Computed values

formula  space group  system  method  remark  ¹³C hyperfine tensor eigenvalue with the smallest absolute value [MHz]  ¹³C hyperfine tensor eigenvalue with the second-largest absolute value [MHz]  largest-magnitude principal value of the ¹³C hyperfine tensor [MHz]  core spin-polarisation contribution to the ¹³C Fermi contact term [MHz]
4H-SiC  -  Y incorporated on the Si sublattice, 4H polytype, charge 0, spin 1/2, on the quasi-cubic site of Si, about Cs symmetry, nucleus: C with 4 Si at 1.86 to 1.89 Å, 2.91 Å from the atom with the most spin, mean of 2 alike  HSE06  -  1.41  1.61  7.17  -1.56
C  Fd-3m  interstitial C, charge -1, spin 1/2, about C2v symmetry, nucleus: C with 4 C at 1.49 to 1.56 Å, 2.21 Å from the atom with the most spin, mean of 4 alike  HSE06  -  36.0  36.8  46.0  -2.05
monoclinic ZrO2  P21/c  C on O's site, charge +3, spin 1/2, on the O site with 3 Zr at a mean 2.09 Å, about C1 symmetry, nucleus: C with 2 O at 1.38 to 1.39 Å and 3 Zr at 2.33 to 2.64 Å, part of the defect and with the most spin  HSE06  -  31.7  33.8  201  -61.8
alpha-quartz SiO2  P3221  C interstitial, charge +1, spin 1/2, about C1 symmetry, nucleus: C with 1 O at 1.17 Å and 2 Si at 1.97 to 2.00 Å, part of the defect, 1.17 Å from the atom with the most spin  HSE06  a lower, rearranged state exists  -10.1  -84.7  -97.4  -23.9
monoclinic HfO2  P21/c  C interstitial, charge -1, spin 1/2, about C1 symmetry, nucleus: C with 1 O at 1.43 Å and 3 Hf at 2.17 to 2.51 Å, part of the defect and with the most spin  HSE06  this charge is never the stable one  -11.3  -17.3  155  -63.8